DFT results

Formula; Space group; Case; Method; Remark; Defect formation energy [eV]
rhombohedral FeRb2Se2O6; R-3m; O_i^0 defect, 44-atom supercell, referenced to the pure elements; vdW-DF-cx; doubtful: it includes the strain energy of another functional's geometry; -0.92
tetragonal Pt2IrTi; P4/mmm; Ti_Pt^0 defect, 32-atom supercell, referenced to the pure elements; SevenNet-l3i5 (machine-learned potential); -; -0.43
cubic Co6Sc2B; Fm-3m; Vac_B^0 defect, 36-atom supercell, referenced to the pure elements; MACE-MPA-0 (machine-learned potential); -; 2.06
rhombohedral Ni2AgAsO6; R3; Vac_As^0 defect, 40-atom supercell, referenced to the pure elements; GGA-PBEsol; -; 5.87
Cd2Zn3Se5; R3m; neutral Se vacancy (site 2 of 5), 40-atom cell, from the pure elements; r²SCAN; -; 3.94
orthorhombic RhMgSi2; Cmcm; Rh_Si^0 defect, 32-atom supercell, referenced to the pure elements; HSE; doubtful: it includes the strain energy of another functional's geometry; 0.01
orthorhombic GaPd2La5; Fmmm; Ga_i^0 defect, 32-atom supercell, referenced to the pure elements; rev-vdW-DF2; doubtful: it includes the strain energy of another functional's geometry; 0.03
rhombohedral Mo3V4; R-3m; Va_V^0 defect (site 1 of 2), V-rich case, periodic cell with 28 atoms; r²SCAN; -; 3.45
monoclinic W3Zr3N4; C2; Vac_N^0 defect (site 1 of 2), 30-atom supercell, referenced to the pure elements; PET-OMAD-S (machine-learned potential); -; 2.51
tetragonal Sn3In12Mg; P4/mmm; Vac_In^0 defect (site 2 of 5), 32-atom supercell, referenced to the pure elements; PET-OMat-S (machine-learned potential); doubtful: it relaxed to a cell whose proportions differ from the given one's by over 8%; 0.27
tetragonal AlRh3La2Si4; P-4m2; Vac_Si^0 defect (site 2 of 3), 30-atom supercell, referenced to the pure elements; r²SCAN; -; 1.88
hexagonal PbMgSSe; P-6m2; Pb_Se^0 defect, 32-atom supercell, referenced to the pure elements; PET-OMat-S (machine-learned potential); doubtful: it includes the strain energy of another functional's geometry; 3.38
TiNbWAl; F-43m; neutral W-on-Ti antisite, 32-atom cell, from the pure elements; PET-OMAD-S (machine-learned potential); -; 0.99
trigonal Bi3Sn3Cu5Au; P3m1; Au_Cu^0 defect (site 1 of 5), 36-atom supercell, referenced to the pure elements; vdW-DF-C09; doubtful: it includes the strain energy of another functional's geometry; -0.23
Ca3LaNi8; R3m; neutral Ca vacancy (next to 4 Ca and 12 Ni), 36-atom cell, from the pure elements; optPBE-vdW; doubtful: it includes the strain energy of another functional's geometry; 0.74
orthorhombic Ge2Si; C2221; Ge_i^0 defect, Ge-rich case, periodic cell with 24 atoms; LAK; doubtful: it includes the strain energy of another functional's geometry; 3.55
monoclinic Cu9Sc2Ca; C2/m; Sc_Cu^0 defect (site 3 of 3), 36-atom supercell, referenced to the pure elements; PET-OMat-S (machine-learned potential); -; 0.32
triclinic Bi2Ag9Y; P-1; Ag_Bi^0 defect, 36-atom supercell, referenced to the pure elements; MACE-MPA-0 (machine-learned potential); -; 0.38
tetragonal Ga6NiCa; P4/mmm; Vac_Ga^0 defect (5-fold site), 32-atom supercell, referenced to the pure elements; SG4; doubtful: it includes the strain energy of another functional's geometry; 0.86
LaY2Fe9; R-3m; neutral Y vacancy, 36-atom cell, from the pure elements; GGA-PBEsol; -; 3.24
cubic rubidium hexachlorotechnetate(IV) (Rb2TcCl6); Fm-3m; Vac_Rb^0 defect, 36-atom supercell, referenced to the pure elements; r2SCAN+SOC; -; 4.41
tetragonal Al4GaIr5; P4/mmm; Vac_Al^0 defect (site 2 of 2), 40-atom supercell, referenced to the pure elements; MACE-MPA-0 (machine-learned potential); -; 2.55
trigonal La2BaSe3; P-3m1; La_Ba^0 defect, 24-atom supercell, referenced to the pure elements; r2SCAN+D4; -; 0.45
monoclinic Al3Nb2Hf4C3; C2/c; C_Al^0 defect (site 1 of 2), 24-atom supercell, referenced to the pure elements; OFR2; doubtful: it includes the strain energy of another functional's geometry; 3.14
tetragonal SnSi2Ge3; P-4m2; Vac_Si^0 defect (site 2 of 2), 24-atom supercell, referenced to the pure elements; SevenNet-l3i5 (machine-learned potential); -; 0.82
orthorhombic Al4PdRu3; Pmmm; Vac_Al^0 defect (next to 6 Al, 2 Pd and 6 Ru), 32-atom supercell, referenced to the pure elements; HSE; doubtful: it includes the strain energy of another functional's geometry; 5.32
CdSnO2; Pm; neutral O vacancy (site 6 of 6), 24-atom cell, from the pure elements; vdW-DF2; -; 3.23
trigonal AlGa3N3P; P3m1; Vac_Ga^0 defect (site 4 of 6), 48-atom supercell, referenced to the pure elements; PET-OMat-S (machine-learned potential); -; 5.51
orthorhombic AlGa2Mn3; Cmmm; Vac_Mn^0 defect (next to 2 Al, 6 Ga and 4 Mn), 36-atom supercell, referenced to the pure elements; MACE-MPA-0 (machine-learned potential); doubtful: it relaxed to a cell whose proportions differ from the given one's by over 8%; 0.72
monoclinic Ga5In3Se6S2; Pm; In_Ga^0 defect (site 2 of 5), 32-atom supercell, referenced to the pure elements; HSE06+D3(BJ); doubtful: it includes the strain energy of another functional's geometry; 0.13
orthorhombic C3N; Cmmm; C_N^0 defect, C-rich case, periodic cell with 32 atoms; r2SCAN+D3(BJ); doubtful; 3.23
trigonal Sn2Al3CoY3; P31m; Vac_Al^0 defect, 27-atom supercell, referenced to the pure elements; HSE; doubtful: it includes the strain energy of another functional's geometry; 2.16